trigonal Ga5Al3P3As5 (P3m1, trigonal); DFT-r2SCAN; lattice constant a: 3.943 Å; lattice constant c: 25.99 Å
Mg3MnN3 (Cmcm), neutral Mn vacancy, 28-atom cell; DFT-r2SCAN; net spin moment of the cell: 1 μB; largest spin moment on one atom: 0.898 μB
YIr4Ge6 (I-42m), neutral Ge vacancy (site 1 of 2), 33-atom cell; DFT-HSE06; density of states within about 0.4 eV of the Fermi level: 0.145 states/eV per atom
orthorhombic antiperovskite Ba3SiO(001) surface, slab thickness = 11.1 Å; DFT-HSE06; electron affinity: 1.4 eV